compound; symmetry; system; theory; remark; γ_surf [J m⁻²]; expt.
tetragonal LaI2F (110); I4/m, no. 87; -; r²SCAN+rVV10; -; 0.07; -
orthorhombic NbSc2MgN4 (201); Cmmm, no. 65; -; r²SCAN; -; 1.24; -
monoclinic NiCoSi2 (100); P21, no. 4; treated as non-magnetic; r²SCAN; -; 1.36; -
orthorhombic Rh4Sr3 (010); Immm, no. 71; -; PBEsol; -; 0.46; -
orthorhombic RuLaSi2 (150); Cmcm, no. 63; -; r²SCAN; -; 1.33; -
tetragonal MgLi2Cl4 (110); P4122, no. 91; -; r²SCAN+rVV10; -; 0.33; -
monoclinic NbCuO3 (20-1); C2/m, no. 12; -; r²SCAN; -; 0.38; -
cubic Pd4Ni12B (111); Im-3m, no. 229; -; r²SCAN; -; 1.90; -
orthorhombic Ni4YSi (130); Cmmm, no. 65; treated as non-magnetic; r²SCAN; -; 2.09; -
Gd2Ge2O7; P41212; (201) surface; r²SCAN; -; 1.37; -
orthorhombic Zr2S (310); Pnnm, no. 58; -; r²SCAN+rVV10; -; 1.73; -
tetragonal Rh2LaP2 (111); P4/nmm, no. 129; -; r²SCAN; -; 1.08; -
orthorhombic FeLiSiO4 (010); Pnma, no. 62; -; r²SCAN; may be polar; 1.15; -
tetragonal ReWNb4B4 (111); P4/m, no. 83; -; r²SCAN; -; 3.48; -
tetragonal AlCo2Ta2Sb (112); I-42d, no. 122; treated as non-magnetic; r²SCAN+rVV10; may be polar; 2.56; -
monoclinic VO10N3 (120); P21/c, no. 14; -; r²SCAN+rVV10; -; 0.12; -
CuInI2; I-42d; (213) surface; r²SCAN+rVV10; -; 0.19; -
triclinic In2Mg13PbAg4Te20 (100); P1, no. 1; -; r²SCAN+rVV10; -; 0.44; -
triclinic PbAl3CdAs5 (001); P1, no. 1; -; r²SCAN; -; 0.73; -
trigonal MgBa2Cl6 (0001); P-3, no. 147; -; r²SCAN+rVV10; -; 0.31; -
tetragonal Mn3B (120); P42/n, no. 86; -; r²SCAN; -; 2.22; -
Ag8Hg3HfSn3TcTe8Se8; C2; (20-1) surface; r²SCAN+rVV10; perhaps lowered by a distortion; 0.36; -
CaF2; P42/mnm; (101) surface; r²SCAN; -; 0.66; CaF2 (fluorite, Fm-3m): surface energy = 0.45 J/m² (controlled cleavage)
rhombohedral tellurium hexafluoride (2-1-16); R-3, no. 148; -; r²SCAN+rVV10; -; 0.13; -